PuClF (space group P-6m2) was studied in r²SCAN, where its formation energy per atom equals -3.00 eV atom⁻¹.